{"compound": "K4Ta4Si3O18", "space_group": "#215", "method": "r2SCAN meta-GGA", "computed VBM–CBM gap [eV]": 4.16}
{"compound": "scheelite-type BaMoO4", "space_group": "I41/a", "method": "r2SCAN meta-GGA", "computed VBM–CBM gap [eV]": 4.50, "experimental value": "optical gap = 4.3 eV (scheelite, powder, solid-state synthesis at 900 C, crystallite size 154 nm, UV-Vis absorption)"}